First-principles data

| compound | symmetry | case | functional | remark | calculated bandgap energy [eV] | lab value |
|---|---|---|---|---|---|---|
| ScKSe2 | R-3m, #166 | - | DD-RSH-CAM with spin-orbit coupling | - | 2.8 | - |
| W2Te2SeS | P21/c | start: r²SCAN | GW (G0W0@r²SCAN) | - | 1.2 | - |
| Sr4Bi3F17 | R-3 | - | HSE06 | - | 6.4 | - |
| W8SnSr15O40 | P1, #1 | - | r²SCANh | - | 3.3 | - |
| Ir6Y7 | I4/mmm, #139 | - | r²SCAN | - | 0.0 | - |
| PbTa4C2PS2 | P-6m2, #187 | - | r²SCAN | - | 0.0 | - |
| Sr7Ge2S6 | Fmm2, #42 | - | r²SCAN | - | 2.0 | - |
| ZnGeO3 | C2/c, #15 | - | G0W0 with spin-orbit coupling | - | 4.7 | - |
| YCaLi3SiN4 | C2/m, #12 | - | HSE06 | - | 2.7 | - |
| CuAgLu2S4 | P3m1, #156 | - | HSE06 with spin-orbit coupling | - | 2.6 | - |
| TiCrBa4S8 | Pmc21, #26 | - | HSE06 | - | 1.9 | - |
| SnLa3CsTe3 | P21/m, #11 | - | HSE06 | - | 0.1 | - |
| TlSi24As8 | P-3m1, #164 | - | r²SCAN | - | 0.0 | - |
| AlFeN2 | Pna21, #33 | - | HSE06 | - | 3.3 | - |
| InBiCs2S4 | P2/c, #13 | - | r²SCAN+rVV10 | - | 2.2 | - |
| Al2Mg2NaSbTe4 | C2, #5 | start: r²SCAN | GW (G0W0@r²SCAN) | - | 3.4 | - |
| Cu3La3As4 | I-43d, #220 | - | r²SCAN+rVV10 | - | 0.7 | - |
| In16CdBa23P32 | P2, #3 | no spin | HSEsol | - | 1.6 | - |
| PdSb2P6O22 | R-3, #148 | - | HSE06 | - | 1.0 | - |
| Sm2Ti2O7 | Fd-3m | - | HSE06 | 4f levels left out | 4.5 | band gap 3.5 eV |
| Ag2BeGeS4 | I-4 | - | HSE06 | - | 2.7 | - |
| HgAl2SiO6 | C2 | - | DD-RSH-CAM with spin-orbit coupling | - | 5.1 | - |
| CsAsF6 | R-3, #148 | - | G0W0 with spin-orbit coupling | - | 11.2 | - |
| Ba6BiAlB6O18 | P-3m1, #164 | - | r²SCAN+rVV10 | - | 3.5 | - |